First-principles data

1. SiH/tin diselenide bilayer: r²SCAN+rVV10 with HSE06 band edges (remark: unreliable, as it has next to no gap; this method failed a lab check: barrier for holes) hole barrier from the lower sheet into the upper -0.887 eV
2. HgₓMg₁₋ₓTe (x = 0.3125)/CdₓMg₁₋ₓTe (x = 0.8125) heterostructure, pseudomorphic on CdTe(001): HSE06 with spin–orbit coupling electron barrier from the first layer into the second 0.090 eV, hole barrier from the first layer into the second -0.104 eV, calculated first layer's gap 1.568 eV, calculated second layer's gap 1.555 eV
3. amorphous B₀.₆Nd₀.₄O₁.₅ gate dielectric on gallium nitride: DFT-r2SCAN (remark: a learned potential made the glass) insulator density 4.513 g/cm³, insulator's optical permittivity 3.063
4. copper indium diselenide (110)/bismuth indate (100) interface: r²SCAN+rVV10 work of separation 0.94 J/m², shortest distance across 1.98 Å, interface dipole 0.35 eV
5. Mo2B on InP(001): DFT-r2SCAN interface energy 1.34 J/m²
6. thallium(10-10)/Ba₂HfS₄(001) interface: r²SCAN+rVV10 with HSE06 band edges (remark: this method failed a lab check: a barrier's change between two metals on one substrate) electron barrier -0.02 eV, hole barrier 1.65 eV
7. R3c BiFeO3(11-20) on P-4m2 AlInP2(112) [zincblende (110)]: r²SCAN+rVV10 work of separation 1.77 J/m², shortest distance across 1.76 Å, interface dipole -0.03 eV
8. copper indium diselenide (110)/copper(I) bromide (110) interface: r²SCAN+rVV10 work of separation 0.66 J/m², shortest distance across 2.31 Å, interface dipole -0.10 eV
9. Al₀.₁₂₅Ga₀.₈₇₅As₀.₈₁₂₅P₀.₁₈₇₅/AlAs₁₋ₓPₓ (x = 0.1875) heterostructure, pseudomorphic on GaAs(001): HSE06 with spin–orbit coupling electron barrier from the first layer into the second -0.156 eV, hole barrier from the first layer into the second 0.519 eV, calculated first layer's gap 1.596 eV, calculated second layer's gap 1.959 eV
10. CoSi₂(001) contact to Si(001) with a seven-fold interface and aluminum substituted for silicon there, 1.69×10¹⁴ cm⁻²: DFT-r2SCAN (remark: another sort of site lies lower; the contact is strongly strained; an idealized interface; this method failed its lab check) segregation energy (from the interior of Si) -1.11 eV, segregation energy (from the interior of CoSi2) -0.18 eV, partition energy (inside CoSi2 less inside Si) -0.94 eV
11. hafnium trialuminide/InGaP₂(110) stack: r²SCAN with HSE06 band edges (remark: this method failed its lab check) electron barrier 0.76 eV, hole barrier 0.97 eV
12. MgAg(111)/ZrNi₃(0001) interface: r²SCAN+rVV10 work of separation 2.64 J/m², shortest distance across 2.57 Å, contact potential -0.80 eV